## Mg$_2$TeSe$_5$ [C2/c]
DFT (r2SCAN) results
mean distance between the Se site and its first-shell neighbors: 2.707 Å

## WMo$_3$Se$_{12}$ [Cm]
r²SCAN+rVV10 results
mean distance between the Se site and its first-shell neighbors: 2.397 Å

## Ge$_2$Bi$_2$Se$_5$ [Cm]
hybrid DFT (HSE06) results
mean distance between the Se site and its first-shell neighbors: 2.926 Å

## VNb$_3$Se$_{10}$ [Pm]
r²SCAN+D3(BJ) results
mean distance between the Se site and its first-shell neighbors: 2.501 Å

## NbSe$_3$ [P2$_1$/m]
r²SCAN+D3(BJ) results
mean distance between the Se site and its first-shell neighbors: 2.658 Å

## CuMgKSe$_2$ [P2/c]
DFT (PBEsol) results
mean distance between the Se site and its first-shell neighbors: 2.248 Å

## CuHgBeSe$_3$ [Imm2], on the lattice of BeHgCuS3
DFT (r2SCAN) results
remark: doubtful: the result may have an error that comes from the set-up or the analysis
mean distance between the Se site and its first-shell neighbors: 2.268 Å

## MoSe$_3$ [P2$_1$/c]
DFT (PBEsol) results
mean distance between the Se site and its first-shell neighbors: 2.457 Å

## C$_2$HgN$_2$Se$_2$ [C2/m]
HSE06+D3 results
mean distance between the Se site and its first-shell neighbors: 1.809 Å

## CdMg$_2$GeSe$_4$ [Cm]
rev-vdW-DF2 results
remark: doubtful: the result may have an error that comes from the set-up or the analysis
mean distance between the Se site and its first-shell neighbors: 2.769 Å

## Sc$_4$AsSe$_4$ [C2/m]
DFT (r2SCAN) results
mean distance between the Se site and its first-shell neighbors: 2.721 Å

## WCaSe$_4$ [P2/c]
hybrid DFT (HSE06) results
mean distance between the Se site and its first-shell neighbors: 2.712 Å

## WPSe$_5$ [C2/c]
DFT (r2SCAN) results
mean distance between the Se site and its first-shell neighbors: 2.322 Å

## InScSe$_3$ [P2/m]
hybrid DFT (HSE06) results
mean distance between the Se site and its first-shell neighbors: 2.581 Å

## Bi$_2$Ge$_2$Se$_7$ [C2/m]
DFT (r2SCAN) results
mean distance between the Se site and its first-shell neighbors: 2.371 Å

## Ag$_2$SiSe$_3$ [Cc]
hybrid DFT (HSE06) results
mean distance between the Se site and its first-shell neighbors: 2.592 Å

## RuSe$_4$ [C2/m]
r²SCAN+D3(BJ) results
mean distance between the Se site and its first-shell neighbors: 2.425 Å

## C26H12Cl4GaSe14 [P21/m]
r²SCAN+D3(BJ) results
mean distance between the Se site and its first-shell neighbors: 1.878 Å

## K4ThSe4 [C2/m]
hybrid DFT (HSE06) results
mean distance between the Se site and its first-shell neighbors: 3.138 Å